Simulation summary

| Formula | Symmetry | Functional | Isotropic Migdal–Eliashberg critical temperature [K] |
|---|---|---|---|
| Ba5 Na3 Pt1 | I4mm | isotropic Eliashberg theory in PBEsol | 0.0 |
| Na1 Pd2 Sb1 | Fm-3m | isotropic Eliashberg theory in PBEsol | 1.7 |